CsCaBiBr₆ (P-31m, #162)
functional: r2SCAN0
calculated Eg: 2.76 eV

rhombohedral perovskite BiAlO₃, +1% biaxial strain in the (11-20) plane, other dimensions held
functional: DD-r2SCANH
calculated Eg: 4.80 eV